binary-encounter-Bethe (BEB) theory on G0W0 levels//ωB97X-D3(BJ) predicts that gaseous Ru(CO)2(PH3) (name: dicarbonyl(phosphine)ruthenium) (remark: not checked against measurements) has a total electron-impact ionization cross section at 8 eV of 0.318 Å², a total electron-impact ionization cross section at 10 eV of 1.45 Å², a total electron-impact ionization cross section at 12 eV of 2.66 Å², a total electron-impact ionization cross section at 15 eV of 4.51 Å², a total electron-impact ionization cross section at 20 eV of 8.41 Å² and a total electron-impact ionization cross section at 30 eV of 13.8 Å².
binary-encounter-Bethe (BEB) theory on G0W0 levels//ωB97X-D3(BJ) gives gaseous CoCp(CO)(NMe3) (name: carbonyl(cyclopentadienyl)(trimethylamine)cobalt) (remark: not checked against measurements; a ground state's spin is unsure) a total electron-impact ionization cross section at 8 eV of 0.368 Å², a total electron-impact ionization cross section at 10 eV of 1.36 Å², a total electron-impact ionization cross section at 12 eV of 2.52 Å², a total electron-impact ionization cross section at 15 eV of 5.13 Å², a total electron-impact ionization cross section at 20 eV of 11.3 Å² and a total electron-impact ionization cross section at 30 eV of 20.8 Å².
binary-encounter-Bethe (BEB) theory on G0W0 levels//ωB97X-D3(BJ) predicts that gaseous Rh(C5Me5)(CO)2 (name: dicarbonyl(pentamethylcyclopentadienyl)rhodium) (remark: not checked against measurements) has a total electron-impact ionization cross section at 8 eV of 0.310 Å², a total electron-impact ionization cross section at 10 eV of 1.41 Å², a total electron-impact ionization cross section at 12 eV of 3.02 Å², a total electron-impact ionization cross section at 15 eV of 6.41 Å², a total electron-impact ionization cross section at 20 eV of 14.7 Å² and a total electron-impact ionization cross section at 30 eV of 26.9 Å².
binary-encounter-Bethe (BEB) theory on G0W0 levels//ωB97X-D3(BJ) predicts that gaseous ZrCl2(OiPr) (name: dichloro(isopropoxo)zirconium) (remark: not checked against measurements) has a total electron-impact ionization cross section at 8 eV of 0.0983 Å², a total electron-impact ionization cross section at 10 eV of 0.393 Å², a total electron-impact ionization cross section at 12 eV of 0.848 Å², a total electron-impact ionization cross section at 15 eV of 3.50 Å², a total electron-impact ionization cross section at 20 eV of 8.53 Å² and a total electron-impact ionization cross section at 30 eV of 15.3 Å².
binary-encounter-Bethe (BEB) theory on G0W0 levels//ωB97X-D3(BJ) gives gaseous Al(OH)(Me-amd)2 (name: bis(N,N'-dimethylacetamidinato)(hydroxo)aluminium) (remark: not checked against measurements) a total electron-impact ionization cross section at 8 eV of 0.0748 Å², a total electron-impact ionization cross section at 10 eV of 0.847 Å², a total electron-impact ionization cross section at 12 eV of 2.32 Å², a total electron-impact ionization cross section at 15 eV of 5.76 Å², a total electron-impact ionization cross section at 20 eV of 13.7 Å² and a total electron-impact ionization cross section at 30 eV of 25.3 Å².
binary-encounter-Bethe (BEB) theory on G0W0 levels//ωB97X-D3(BJ) predicts that gaseous MoO2(Me-amd) (name: (N,N'-dimethylacetamidinato)dioxomolybdenum) (remark: not checked against measurements) has a total electron-impact ionization cross section at 8 eV of 0.0208 Å², a total electron-impact ionization cross section at 10 eV of 0.304 Å², a total electron-impact ionization cross section at 12 eV of 1.07 Å², a total electron-impact ionization cross section at 15 eV of 3.20 Å², a total electron-impact ionization cross section at 20 eV of 7.94 Å² and a total electron-impact ionization cross section at 30 eV of 15.0 Å².
binary-encounter-Bethe (BEB) theory on G0W0 levels//ωB97X-D3(BJ) predicts that gaseous Au(PF3) (name: (trifluorophosphine)gold) (remark: not checked against measurements) has a total electron-impact ionization cross section at 8 eV of 0.137 Å², a total electron-impact ionization cross section at 10 eV of 0.482 Å², a total electron-impact ionization cross section at 12 eV of 0.973 Å², a total electron-impact ionization cross section at 15 eV of 2.25 Å², a total electron-impact ionization cross section at 20 eV of 4.37 Å² and a total electron-impact ionization cross section at 30 eV of 7.99 Å².
binary-encounter-Bethe (BEB) theory on G0W0 levels//ωB97X-D3(BJ) gives gaseous LaBr (name: lanthanum monobromide) (remark: not checked against measurements; a ground state's spin is unsure; spin-contaminated) a total electron-impact ionization cross section at 8 eV of 2.04 Å², a total electron-impact ionization cross section at 10 eV of 3.48 Å², a total electron-impact ionization cross section at 12 eV of 5.20 Å², a total electron-impact ionization cross section at 15 eV of 7.54 Å², a total electron-impact ionization cross section at 20 eV of 9.96 Å² and a total electron-impact ionization cross section at 30 eV of 12.1 Å².
binary-encounter-Bethe (BEB) theory on G0W0 levels//ωB97X-D3(BJ) predicts that gaseous AlMe(OH) (name: hydroxo(methyl)aluminium) (remark: not checked against measurements) has a total electron-impact ionization cross section at 8 eV of 0.0463 Å², a total electron-impact ionization cross section at 10 eV of 0.386 Å², a total electron-impact ionization cross section at 12 eV of 0.741 Å², a total electron-impact ionization cross section at 15 eV of 1.80 Å², a total electron-impact ionization cross section at 20 eV of 3.80 Å² and a total electron-impact ionization cross section at 30 eV of 6.40 Å².
binary-encounter-Bethe (BEB) theory on G0W0 levels//ωB97X-D3(BJ) predicts that gaseous FeH (name: iron monohydride) (remark: not checked against measurements) has a total electron-impact ionization cross section at 8 eV of 0.100 Å², a total electron-impact ionization cross section at 10 eV of 0.382 Å², a total electron-impact ionization cross section at 12 eV of 0.840 Å², a total electron-impact ionization cross section at 15 eV of 1.61 Å², a total electron-impact ionization cross section at 20 eV of 2.61 Å² and a total electron-impact ionization cross section at 30 eV of 3.81 Å².
binary-encounter-Bethe (BEB) theory on G0W0 levels//ωB97X-D3(BJ) predicts that gaseous Hf(EtCp)(NMe2) (name: (dimethylamido)(ethylcyclopentadienyl)hafnium) (remark: not checked against measurements; spin-contaminated) has a total electron-impact ionization cross section at 8 eV of 1.39 Å², a total electron-impact ionization cross section at 10 eV of 3.22 Å², a total electron-impact ionization cross section at 12 eV of 5.21 Å², a total electron-impact ionization cross section at 15 eV of 8.94 Å², a total electron-impact ionization cross section at 20 eV of 16.0 Å² and a total electron-impact ionization cross section at 30 eV of 25.6 Å².
binary-encounter-Bethe (BEB) theory on G0W0 levels//ωB97X-D3(BJ) predicts that gaseous PbF (name: lead monofluoride) (remark: not checked against measurements; too low, as an outer core shell is left out) has a total electron-impact ionization cross section at 8 eV of 0.262 Å², a total electron-impact ionization cross section at 10 eV of 0.765 Å², a total electron-impact ionization cross section at 12 eV of 1.16 Å², a total electron-impact ionization cross section at 15 eV of 1.93 Å², a total electron-impact ionization cross section at 20 eV of 3.12 Å² and a total electron-impact ionization cross section at 30 eV of 4.57 Å².
binary-encounter-Bethe (BEB) theory on G0W0 levels//ωB97X-D3(BJ) predicts that gaseous Ir(thd) (name: (2,2,6,6-tetramethyl-3,5-heptanedionato)iridium) (remark: not checked against measurements) has a total electron-impact ionization cross section at 8 eV of 0.857 Å², a total electron-impact ionization cross section at 10 eV of 2.67 Å², a total electron-impact ionization cross section at 12 eV of 4.59 Å², a total electron-impact ionization cross section at 15 eV of 9.08 Å², a total electron-impact ionization cross section at 20 eV of 18.2 Å² and a total electron-impact ionization cross section at 30 eV of 30.9 Å².
binary-encounter-Bethe (BEB) theory on G0W0 levels//ωB97X-D3(BJ) predicts that gaseous Mo(CO)4(PH3) (name: tetracarbonyl(phosphine)molybdenum) (remark: not checked against measurements) has a total electron-impact ionization cross section at 8 eV of 0.119 Å², a total electron-impact ionization cross section at 10 eV of 1.27 Å², a total electron-impact ionization cross section at 12 eV of 2.37 Å², a total electron-impact ionization cross section at 15 eV of 4.21 Å², a total electron-impact ionization cross section at 20 eV of 9.03 Å² and a total electron-impact ionization cross section at 30 eV of 16.2 Å².
binary-encounter-Bethe (BEB) theory on Hartree-Fock orbitals with an ωB97M-V threshold gives gaseous Cu(acac)(C2Me2) (name: (acetylacetonato)(2-butyne)copper) (remark: not checked against measurements) a total electron-impact ionization cross section at 8 eV of 0.0240 Å², a total electron-impact ionization cross section at 10 eV of 0.448 Å², a total electron-impact ionization cross section at 12 eV of 1.17 Å², a total electron-impact ionization cross section at 15 eV of 2.68 Å², a total electron-impact ionization cross section at 20 eV of 7.10 Å² and a total electron-impact ionization cross section at 30 eV of 14.7 Å².
binary-encounter-Bethe (BEB) theory on G0W0 levels//ωB97X-D3(BJ) predicts that gaseous HfH(NMe2) (name: (dimethylamido)hydridohafnium) (remark: not checked against measurements; the spin-orbit correction may lower a closed shell slightly too much) has a total electron-impact ionization cross section at 8 eV of 0.911 Å², a total electron-impact ionization cross section at 10 eV of 2.03 Å², a total electron-impact ionization cross section at 12 eV of 3.36 Å², a total electron-impact ionization cross section at 15 eV of 5.37 Å², a total electron-impact ionization cross section at 20 eV of 8.59 Å² and a total electron-impact ionization cross section at 30 eV of 12.6 Å².